Simulation summary

Q: What does RPBE//rev-vdW-DF2 give for *MoO2Br2 → *MoOBr2 + *O over Mo(110) (remark: this method puts whole depositions too far uphill)?
A: The reaction energy for separately adsorbed reactants and products is -0.13 eV.

Task: estimate the RPBE//rev-vdW-DF2 result for *CH3CH2CHCH2 → *CH3CHCHCH2 + *H over Ru(0001) (remark: not checked against measurements).
Answer: reaction energy for separately adsorbed reactants and products -0.23 eV